[MS-PBEl] triclinic In₂Al₄N₃P₃ in P1: density of electronic states g(E) within roughly 0.4 eV on either side of the Fermi level = 0.089 states/eV per atom
[optB88-vdW] rhombohedral Zr₂AlN in R-3m, Al(Zr)[0] center, 52 atoms/cell: density of electronic states g(E) within roughly 0.4 eV on either side of the Fermi level = 0.391 states/eV per atom
[DFT (PBEsol)] hexagonal Y₁₀Sn₃As₃ in P-62m, v(As)[0] center, 32 atoms/cell: density of electronic states g(E) within roughly 0.4 eV on either side of the Fermi level = 0.840 states/eV per atom
[BEEF-vdW] fluorite-type CoSi₂, Mg(Si) center, substitution level 1/16: density of electronic states g(E) within roughly 0.4 eV on either side of the Fermi level = 0.449 states/eV per atom
[HSE06 hybrid DFT] orthorhombic SrMgCu₁₀ in Pmmm: density of electronic states g(E) within roughly 0.4 eV on either side of the Fermi level = 0.268 states/eV per atom
[v2-sregTM] hexagonal Hf₄SiN₃ in P6₃/mmc, Siᵢ[0] center, 48 atoms/cell: density of electronic states g(E) within roughly 0.4 eV on either side of the Fermi level = 0.363 states/eV per atom
[GFN1-xTB (tight binding)] monoclinic TaTi₅O₁₂ in C2/m: density of electronic states g(E) within roughly 0.4 eV on either side of the Fermi level = 0.862 states/eV per atom
[N12] Hf3Zr5N8 in R-3m, F substituting for N (next to 3 Hf and 3 Zr), 1 in 16: density of electronic states g(E) within roughly 0.4 eV on either side of the Fermi level = 0.331 states/eV per atom